{"compound": "orthorhombic ordered Sn0.5Si0.5O2 (0 1 0) surface", "space_group": "#65", "system": "12.9 Å slab", "method": "PBE", "remark": "doubtful: it includes the strain energy of another functional's geometry", "surface energy γ [J/m^2]": 1.08}
{"compound": "rhombohedral PbSSeSn (11-20) surface", "space_group": "#160", "system": "6.4 Å slab", "method": "PBE", "surface energy γ [J/m^2]": 0.35}
{"compound": "monoclinic As4Ga3In3Sb2 (0 1 0) surface", "space_group": "#8", "system": "19.2 Å slab", "method": "PET-OMat-S (machine-learned potential)", "surface energy γ [J/m^2]": 0.45}
{"compound": "zircon (O4SiZr)", "system": "(1 1 0)-oriented surface, 4.7 Å slab", "method": "PBEsol", "surface energy γ [J/m^2]": 1.28}